Calculated properties

| Compound | Symmetry | System | Theory | Remark | ΔE_f [eV] |
|---|---|---|---|---|---|
| Mg3PdCu | Cmcm | neutral magnesium antisite on the copper site (MgCu), pure-element reservoirs, 30-atom supercell | SevenNet-l3i5 (machine-learned potential) | - | 0.4 |
| InGa3Se4 | - | neutral selenium-site vacancy (VSe) (site 2 of 4) in a sheet, pure-element reservoirs, 32-atom supercell | HSE06 | doubtful: it includes the strain energy of another functional's geometry | 3.3 |
| In5P2As2Sb | Cm | neutral In vacancy (next to 2 As and 2 P), 30-atom cell, from the pure elements | PBEsol | - | 3.4 |
| TiSnPt2Se8 | P3m1 | neutral tin antisite on the platinum site (SnPt) (site 1 of 2), pure-element reservoirs, 36-atom supercell | r2SCAN+D3(BJ) | - | -0.1 |
| Mn5B2Ge | Fmmm | neutral germanium-site vacancy (VGe), pure-element reservoirs, 32-atom supercell | r2SCAN | doubtful: it includes the strain energy of another functional's geometry | 1.7 |
| LiH2AsOF6 | Imma | neutral hydrogen-site vacancy (VH), pure-element reservoirs, 44-atom supercell | HSE06 | doubtful: it includes the strain energy of another functional's geometry | 3.3 |
| Mg2AlBiO6 | R3 | neutral oxygen-site vacancy (VO) (site 2 of 2), pure-element reservoirs, 40-atom supercell | PBEsol | - | 1.8 |
| RbNaCuP | P2_1/m | neutral copper-site vacancy (VCu), pure-element reservoirs, 32-atom supercell | HSE06 | doubtful: it includes the strain energy of another functional's geometry | 1.8 |
| Ca2MgAu | P4/mmm | neutral calcium antisite on the magnesium site (CaMg), pure-element reservoirs, 32-atom supercell | HSE06 | doubtful: it includes the strain energy of another functional's geometry | 0.4 |
| Ta3Nb2C2N3 | P3m1 | neutral nitrogen-site vacancy (VN) (next to 6 Ta), pure-element reservoirs, 40-atom supercell | PBEsol | - | 3.7 |
| Li2ScMnSe4 | P2/m | neutral Se vacancy (next to 3 Li, 2 Mn and 1 Sc), 32-atom cell, from the pure elements | HSE06 | doubtful: it includes the strain energy of another functional's geometry | 0.1 |
| AlNbCN | P3m1 | neutral Al-on-C antisite, 36-atom cell, from the pure elements | r2SCAN | - | 4.2 |
| ScCoGa3 | Pm-3m | neutral gallium-site vacancy (VGa) (14-fold site), pure-element reservoirs, 30-atom supercell | MACE-MPA-0 (machine-learned potential) | - | 1.2 |
| Sn2GeSi | P-6m2 | neutral interstitial lithium atom (Li_i), pure-element reservoirs, 32-atom supercell | HSE06 | doubtful: it includes the strain energy of another functional's geometry | 0.1 |
| Bi4Sb2Se3Te6 | P3m1 | neutral antimony antisite on the bismuth site (SbBi) (site 2 of 4), pure-element reservoirs, 45-atom supercell | r2SCAN | doubtful: it includes the strain energy of another functional's geometry | 0.3 |
| Mg3MoO6 | R-3 | neutral H interstitial, 40-atom cell, from the pure elements | vdW-DF | doubtful: it includes the strain energy of another functional's geometry | 0.7 |
| HfTiCo2Cu2Al2 | P-4m2 | neutral aluminum antisite on the copper site (AlCu), pure-element reservoirs, 32-atom supercell | r2SCAN+SOC | - | -0.1 |
| Y3PdAl5 | P31m | neutral yttrium antisite on the aluminum site (YAl) (9-fold site), pure-element reservoirs, 27-atom supercell | LDA | doubtful: it includes the strain energy of another functional's geometry | 2.6 |
| Zr2Ir3PtSi4 | P-4m2 | neutral native zirconium interstitial (Zr_i), pure-element reservoirs, 30-atom supercell | r2SCAN+D3(BJ)-ATM | - | 4.6 |
| ZrTa3Nb4 | P4/mmm | neutral tantalum-site vacancy (VTa) (site 2 of 3), pure-element reservoirs, 32-atom supercell | rev-vdW-DF2 | doubtful: it includes the strain energy of another functional's geometry | 2.7 |
| Ca2InBi5 | I4/mmm | neutral native indium interstitial (In_i), pure-element reservoirs, 32-atom supercell | HSE06 | doubtful: it includes the strain energy of another functional's geometry | 1.3 |
| IrNiCu2Al4 | Cmm2 | neutral iridium-site vacancy (VIr), pure-element reservoirs, 32-atom supercell | MS-PBEl | doubtful: it includes the strain energy of another functional's geometry | 3.0 |
| Si11C3 | Cm | neutral interstitial hydrogen atom (H_i), 42-atom simulation cell, C-rich chemical potentials | SevenNet-l3i5 (machine-learned potential) | - | 0.4 |
| Pb4SSeTe2 | P2/m | neutral selenium antisite on the sulfur site (SeS), pure-element reservoirs, 32-atom supercell | LDA | doubtful: it includes the strain energy of another functional's geometry | 0.1 |
| Sr3In8Sn3 | C2/m | neutral indium-site vacancy (VIn) (5-fold site), pure-element reservoirs, 28-atom supercell | HSE06 | doubtful: it includes the strain energy of another functional's geometry | 0.1 |
| BaSr2InO | P4/mmm | neutral O vacancy, 30-atom cell, from the pure elements | PBEsol | - | 6.1 |
| CoPdGe4 | R-3m | neutral Pd vacancy, 24-atom cell, from the pure elements | r2SCAN | - | 1.8 |
| YGa6AlN8 | P-42m | neutral N vacancy (next to 3 Ga and 1 Y), 32-atom cell, from the pure elements | optPBE-vdW | doubtful: it includes the strain energy of another functional's geometry | 2.6 |
| FrNbOBr4 | C2 | neutral bromine-site vacancy (VBr) (site 1 of 2), pure-element reservoirs, 35-atom supercell | PBEsol | - | 2.1 |
| AuSn2Sb | R-3m | neutral gold antisite on the tin site (AuSn), pure-element reservoirs, 28-atom supercell | r2SCAN | - | 0.2 |
| La2Pd3AuAs4 | P-4m2 | neutral Pd vacancy (5-fold site), 30-atom cell, from the pure elements | HSE06 | doubtful: it includes the strain energy of another functional's geometry | 1.7 |
| Mg2Ga | P31m | neutral Mg vacancy (13-fold site), 54-atom cell, Ga-rich | PBEsol | - | 0.8 |